compound & symmetry & system & method & result & expt. \\
\hline
Ti4PtRh2 & R-3m & - & GGA-PBEsol & formation energy -0.6 eV per atom & - \\
Sn4S5Se2Te & P3m1 & - & rev-vdW-DF2 & formation energy -0.4 eV per atom & - \\
GaLaSe2 & Pmn21 & - & MACE-MPA-0 (machine-learned potential) & formation energy -1.4 eV per atom & - \\
ordered InBr0.5Cl0.5 & P4/mmm & 1/1 SL & DFT-LDA & electron effective mass 0.22 electron masses & - \\
Ta5Ru & Cmmm & - & PET-MAD-S 1.6 (machine-learned potential) & shear modulus (Hill average) 73.53 GPa; Young's modulus (Hill average) 191.8 GPa; highest zone-centre vibration of the computed cell 176.4 cm⁻¹; Poisson's ratio (Hill average) 0.304; longitudinal speed of sound in a polycrystal 4.010 km/s; transverse speed of sound in a polycrystal 2.128 km/s & - \\
SnS2 & I-42d & - & HSE & lattice constant a 6.029 Å; lattice constant c 9.810 Å; density 3.405 g/cm³; mean distance to the nearest neighbour 2.401 Å; mean distance from S to its 2 nearest neighbours 2.401 Å & SnS2 (P-3m1): density = 4.5 g/cm³ (288 to 298 K) \\
TiGeO4 & Cmmm & 1/1 SL & HSEsol & onset of strong absorption (10 per μm) 4.705 eV; reflectance at 589 nm 14.80 %; refractive index at 589 nm 2.251; extinction coefficient at 589 nm 0.000; refractive index at 193 nm 2.043; extinction coefficient at 193 nm 0.829 & - \\
WPtRhCo & Ama2 & 1 + 1 superlattice & r2SCAN+rVV10 & density of states within about 0.4 eV of the Fermi level 0.656 states/eV per atom; spin polarisation near the Fermi level -1.31 %; largest spin moment on one atom 1.563 μB & - \\